{"formula": "amorphous gallium-zinc oxide (1:5 Ga:Zn)", "case": "O atom (bonded to 4 Zn; 3.38 Å from the defect) at an O vacancy (charge 0; the missing O was bonded to 1 Ga and 2 Zn; nearest metals Ga at 1.5 Å, Zn at 1.5 Å, Zn at 1.8 Å, Ga at 3.1 Å and Zn at 3.2 Å)", "xc": "DFT-r2SCAN", "remark": "such values missed their lab check; a learned potential made the glass", "quadrupole coupling C_Q of ¹⁷O [MHz]": -2.69, "field-gradient asymmetry η": 0.70}
{"formula": "amorphous In-Ga oxide (In:Ga = 2:1)", "case": "O atom (bonded to 3 In and 1 Ga at 1.86 to 2.50 Å), defect-free, quenched sample 4", "xc": "DFT-r2SCAN", "remark": "such values missed their lab check; a learned potential made the glass", "quadrupole coupling C_Q of ¹⁷O [MHz]": -3.22, "field-gradient asymmetry η": 0.80}
{"formula": "amorphous 4:2:3 indium-gallium-zinc oxide", "case": "O atom (bonded to 3 In; 3.11 Å from the defect) at an O vacancy with one H 2.7 Å away (charge -1; as H on metal; the missing O was bonded to 1 In, 1 Ga and 1 Zn; the metals nearest to the vacant site are Zn at 1.8 Å, In at 1.8 Å, In at 2.8 Å, In at 2.9 Å and Ga at 3.1 Å)", "xc": "DFT-r2SCAN", "remark": "such values missed their lab check; a learned potential made the glass; metals trap two of the electrons, and in HSE06 such forms are almost never as stable as charge +1", "quadrupole coupling C_Q of ¹⁷O [MHz]": 3.56, "field-gradient asymmetry η": 0.34}
{"formula": "amorphous gallium-zinc oxide (1:1 Ga:Zn)", "case": "O atom (bonded to 2 Ga and 1 Zn; 3.14 Å from the defect) at an O vacancy holding one H (charge -1; as H on metal; the missing O was bonded to 2 Ga and 1 Zn; nearest metals Ga at 1.2 Å, Ga at 1.8 Å, Zn at 2.1 Å, Ga at 3.4 Å and Ga at 3.7 Å)", "xc": "LAK on r2SCAN geometries", "remark": "such values missed their lab check; a learned potential made the glass; metals trap two of the electrons", "quadrupole coupling C_Q of ¹⁷O [MHz]": 5.86}
{"formula": "amorphous 1:4:1 indium-gallium-zinc oxide", "case": "O atom (bonded to 1 In, 1 Ga and 2 Zn; 2.96 Å from the defect) at an O vacancy holding two H (charge 0; as two H on metals; the missing O was bonded to 3 Ga; nearest metals Ga at 2.1 Å, Ga at 2.3 Å, Ga at 2.9 Å, Zn at 3.0 Å and Ga at 3.2 Å)", "xc": "LAK on r2SCAN geometries", "remark": "such values missed their lab check; a learned potential made the glass; includes a lasting rearrangement of the glass; the sign means little, as η is near 1", "quadrupole coupling C_Q of ¹⁷O [MHz]": 2.49}
{"formula": "amorphous indium-gallium oxide (1:2 In:Ga)", "case": "O atom (bonded to 1 In and 2 Ga at 1.80 to 2.20 Å), quenched sample no. 4, free of defects", "xc": "HSE06 on r2SCAN geometries", "remark": "such values missed their lab check; a learned potential made the glass", "quadrupole coupling C_Q of ¹⁷O [MHz]": 5.07}
{"formula": "amorphous 1:2:1 indium-gallium-zinc oxide", "case": "O atom (bonded to 1 In and 2 Ga; 3.74 Å from the defect) at interstitial H (charge -1; as H on metal; nearest metals In at 1.7 Å, Ga at 1.8 Å, Ga at 2.5 Å, Zn at 3.1 Å and Ga at 3.4 Å)", "xc": "LAK on r2SCAN geometries", "remark": "such values missed their lab check; a learned potential made the glass; usually not the lowest form at this charge; includes a lasting rearrangement of the glass", "quadrupole coupling C_Q of ¹⁷O [MHz]": 3.67}
{"formula": "amorphous indium-gallium oxide (3:1 In:Ga)", "case": "O atom (bonded to 2 In and 1 Ga; 3.91 Å from the defect) at interstitial H (charge +1; as a hydroxyl; nearest metals In at 2.4 Å, In at 2.6 Å, In at 2.6 Å, In at 2.8 Å and In at 2.9 Å)", "xc": "HSE06 on r2SCAN geometries", "remark": "such values missed their lab check; a learned potential made the glass", "quadrupole coupling C_Q of ¹⁷O [MHz]": 5.83}
{"formula": "amorphous In-Zn oxide (In:Zn = 5:1)", "case": "O atom (bonded to 4 In; 3.92 Å from the defect) at an O vacancy with one H 2.8 Å away (charge -1; as H on metal; the missing O was bonded to 2 In and 1 Zn; the metals nearest to the vacant site are In at 1.8 Å, Zn at 1.9 Å, In at 2.5 Å, Zn at 2.7 Å and In at 3.6 Å)", "xc": "LAK on r2SCAN geometries", "remark": "such values missed their lab check; a learned potential made the glass; it may ionize in a larger cell; metals trap two of the electrons, and in HSE06 such forms are almost never as stable as charge +1", "quadrupole coupling C_Q of ¹⁷O [MHz]": -4.21}
{"formula": "amorphous 3:2:1 indium-gallium-zinc oxide", "case": "O atom (bonded to 3 In and 1 Ga at 1.87 to 2.29 Å), quenched sample no. 3, free of defects", "xc": "HSE06 on r2SCAN geometries", "remark": "such values missed their lab check; a learned potential made the glass", "quadrupole coupling C_Q of ¹⁷O [MHz]": 2.61}
{"formula": "amorphous Ga-Zn oxide (Ga:Zn = 5:1)", "case": "O atom (bonded to 3 Ga at 1.83 to 2.05 Å), defect-free, quenched sample 6", "xc": "DFT-r2SCAN", "remark": "such values missed their lab check; a learned potential made the glass", "quadrupole coupling C_Q of ¹⁷O [MHz]": 5.82, "field-gradient asymmetry η": 0.61}
{"formula": "amorphous 2:1:2 indium-gallium-zinc oxide", "case": "O atom (bonded to 1 Ga and 3 Zn; 2.91 Å from the defect) at an O vacancy with one H 3.5 Å away (charge -1; as H on metal; the missing O was bonded to 1 In, 1 Ga and 1 Zn; the metals nearest to the vacant site are Zn at 1.7 Å, In at 1.9 Å, In at 2.4 Å, Zn at 3.3 Å and In at 3.4 Å)", "xc": "DFT-r2SCAN", "remark": "such values missed their lab check; a learned potential made the glass; it may ionize in a larger cell; metals trap two of the electrons, and in HSE06 such forms are almost never as stable as charge +1", "quadrupole coupling C_Q of ¹⁷O [MHz]": -3.17, "field-gradient asymmetry η": 0.62}